DFT results

DFT-HSE06 run on cation-terminated In0.5Ga0.5As(001)/Al2O3 heterostructure, added F atom (bonded to 1 Ga at 1.87 Å and 1 Al at 2.10 Å with an angle of 120°; 0.5 Å into the amorphous Al2O3 from the interface) at a Ga dangling bond (backed by two As and one O) with added F (charge 0; at the interface) in a stack (remark: one small model of the interface; the alloy is an ordered stand-in) finished: net charge on F from ground-state IAO population analysis = -0.50 e